Calculated properties

compound	space group	case	theory	remark	result
B4C2HfTi3	#194	non-spin-polarized	r²SCAN	-	formation energy -1.0 eV per atom
SrZn2As2	P-3m1	-	r²SCAN	-	shear modulus 38 GPa; Young's modulus 95 GPa
D019 yttrium trialuminide	#194	-	PBE	-	bulk modulus 71 GPa
RaBaFeTeO6	I-4m2	-	r2SCAN+U	-	formation energy -2.2 eV per atom
Ba3Cl3EuO3	#146	-	r²SCAN	the magnetic order is undecided	largest atomic moment 5.92 μB; magnetisation 0.27 T; lead of parallel spins over the best other order 0.0 meV per magnetic atom
caesium selenide	#123	-	rev-vdW-DF2	-	net magnetic moment 0.0 μB per atom
cubic rubidium magnesium fluoride	-	-	PBE	-	formation energy -3.2 eV per atom
LaPt2Si	#63	compare: mixture	PBEsol	-	volume in PBEsol 19.45 Å³ per atom; formation energy in PBEsol -1.144 eV per atom